First-principles data

NbAl5 (R32)
functional: HSEsol
average DOS within approximately ±0.2 eV of the Fermi level: 0.178 states/eV per atom
arithmetic mean of the Voigt and Reuss shear moduli: 92.89 GPa
Young's modulus (Voigt–Reuss–Hill average): 220.1 GPa
elastic stiffness c11: 209.3 GPa
elastic stiffness c12: 50.76 GPa
elastic stiffness c13: 61.76 GPa

ZnPbH6 (R-3m)
functional: GGA-PBEsol
average DOS within approximately ±0.2 eV of the Fermi level: 0.154 states/eV per atom

CaHgGe (P63/mmc)
functional: LDA
average DOS within approximately ±0.2 eV of the Fermi level: 0.177 states/eV per atom

FeRh4In5 (P4/mmm), with the lattice vectors of FeCo4In5
functional: r²SCAN
average DOS within approximately ±0.2 eV of the Fermi level: 0.360 states/eV per atom
max. atomic spin moment ms: 2.399 μB

TiFe3Ga2 (P4/mmm)
functional: GGA-PBEsol
average DOS within approximately ±0.2 eV of the Fermi level: 0.850 states/eV per atom
DOS spin polarization near EF: -54.91 %
max. atomic spin moment ms: 1.220 μB

W (Im-3m)
functional: LAK
average DOS within approximately ±0.2 eV of the Fermi level: 0.349 states/eV per atom
mean magnitude of the group velocity on the Fermi surface: 8.695 10⁵ m/s

NpCo2Ge2 (I4/mmm)
functional: r²SCAN
average DOS within approximately ±0.2 eV of the Fermi level: 1.311 states/eV per atom
DOS spin polarization near EF: 62.58 %
max. atomic spin moment ms: 3.465 μB

YGe3 (Cmcm), under an applied pressure of 6 GPa
functional: r²SCAN
average DOS within approximately ±0.2 eV of the Fermi level: 0.272 states/eV per atom

Ta6AgAu (Pm-3)
functional: MS2
average DOS within approximately ±0.2 eV of the Fermi level: 1.493 states/eV per atom

LaIrPb2 (Cmcm)
functional: GGA-PBEsol
average DOS within approximately ±0.2 eV of the Fermi level: 0.558 states/eV per atom

Pt2Al3 (P-3m1), +2% uniaxial strain parallel to [11-20]
functional: GGA-PBEsol
average DOS within approximately ±0.2 eV of the Fermi level: 0.177 states/eV per atom
energy difference ΔE with respect to the unstrained lattice: 3.696 meV/atom
σ_uniaxial (tensile > 0): 3.967 GPa

Ca4CdSn2 (R-3m)
functional: MS1
average DOS within approximately ±0.2 eV of the Fermi level: 0.163 states/eV per atom

PdCuAsO (P4/nmm), -0.75% biaxial strain in the (001) plane
functional: r²SCAN
average DOS within approximately ±0.2 eV of the Fermi level: 0.529 states/eV per atom
energy difference ΔE with respect to the unstrained lattice: 1.226 meV/atom
mean in-plane stress σ∥ (positive = tensile): -1.557 GPa

Sn2SiGe2 (R3m), (0001)-plane biaxial strain: +2.4%
functional: BLYP
average DOS within approximately ±0.2 eV of the Fermi level: 0.078 states/eV per atom

Ba2CoO2Cl2 (I4/mmm)
functional: r2SCAN+rVV10
average DOS within approximately ±0.2 eV of the Fermi level: 0.079 states/eV per atom
DOS spin polarization near EF: -27.37 %
max. atomic spin moment ms: 2.560 μB

HfIr5Al4 (P4/mmm), +2.25% uniaxial strain parallel to [001]
functional: GGA-PBEsol
average DOS within approximately ±0.2 eV of the Fermi level: 0.216 states/eV per atom
energy difference ΔE with respect to the unstrained lattice: 5.498 meV/atom
σ_uniaxial (tensile > 0): 5.648 GPa

MnNi2Al5 (I4/mmm)
functional: r²SCAN
average DOS within approximately ±0.2 eV of the Fermi level: 0.258 states/eV per atom
DOS spin polarization near EF: -6.03 %
max. atomic spin moment ms: 2.876 μB

SrRh2O6 (P-31m)
functional: HSE
average DOS within approximately ±0.2 eV of the Fermi level: 0.319 states/eV per atom
DOS spin polarization near EF: -100 %
max. atomic spin moment ms: 0.886 μB

Ni5In2Sn (I4/mmm)
functional: r²SCAN
remark: doubtful
average DOS within approximately ±0.2 eV of the Fermi level: 0.578 states/eV per atom

TiMoIr4Ag2 (P-4m2)
functional: GGA-PBEsol
average DOS within approximately ±0.2 eV of the Fermi level: 0.682 states/eV per atom

ScRhPtSn (I-4m2), (110)-plane biaxial strain: +4.5%
functional: MVS
average DOS within approximately ±0.2 eV of the Fermi level: 0.476 states/eV per atom
mean magnitude of the group velocity on the Fermi surface: 2.671 10⁵ m/s

Cs2NaNbOBr5 (I4mm)
functional: r²SCAN
remark: doubtful: the average over energy may be far from the value at the Fermi level itself, and can even change the other way
average DOS within approximately ±0.2 eV of the Fermi level: 0.494 states/eV per atom

TiV2Ga3 (Cmmm)
functional: r2SCAN+D3(BJ)
average DOS within approximately ±0.2 eV of the Fermi level: 0.461 states/eV per atom

Fe8Ag (I4/mmm), without spin polarization
functional: BEEF-vdW
average DOS within approximately ±0.2 eV of the Fermi level: 1.535 states/eV per atom